{"formula": "the aqueous cleavage of the Mo-N bond of MoO2(OH)-NHMoO2OH (a cluster model of the oxidised surface of a nitride of Mo) by HCl", "case": "3 further explicit waters, etchant at 1 mol/L, its parts already together, a path on which the metal first binds the new group", "xc": "r2SCAN-D4/SMD//B3LYP-D4", "remark": "this method missed its lab check; the change with temperature is unreliable; the metal has fewer neighbors than in many solids, so may react far more easily than its film; the metal may hold too few waters; ωB97M-V's barriers on metals are below measured ones; forms with a further bridge, which can be much lower, were left out", "log10 of the per-bond transition state theory rate in s⁻¹ at 80 °C with 1 M preformed etchant complex": 9.6}
{"formula": "the aqueous cleavage of the Si-Si bond of SiH-Si at a corner of a ten-atom cage cut from silicon and capped with H, as on a (111) face (a cluster model of silicon) by OH⁻", "case": "3 further explicit waters, etchant at 1 mol/L, associative path", "xc": "ωB97M-V/C-PCM//B3LYP-D4", "remark": "this method missed its lab check; the change with temperature is unreliable", "log10 of the Eyring rate constant per bond (s⁻¹) at 80 °C and 1 M etchant": 3.2}
{"formula": "aqueous-phase scission of the germanium–oxygen bond in Ge(OH)3-OGe(OH)3 (a molecular model for GeO2) by the HF2⁻ ion", "case": "+1 explicit H2O, [etchant] = 1 M, associative route", "xc": "ωB97M-V/C-PCM//B3LYP-D4", "remark": "this method missed its lab check; the change with temperature is unreliable; with so few waters the barrier may be far off", "log10 of the Eyring rate constant per bond (s⁻¹) at 80 °C and 1 M etchant": 9.6}
{"formula": "Ge-Ge bond oxidation of Ge(GeH3)3-GeH3 (germanium cluster model) by H2O2 with F⁻ in aqueous solution", "case": "+3 explicit H2O, [preassociated etchant] = 1 M, one-step oxidation", "xc": "r2SCAN-D4/SMD//B3LYP-D4", "remark": "this method missed its lab check; the change with temperature is unreliable; ωB97M-V's barriers for Ge and SiGe are far above those from measured etch rates", "log10 of the per-bond transition state theory rate in s⁻¹ at 80 °C with 1 M preformed etchant complex": -6.7}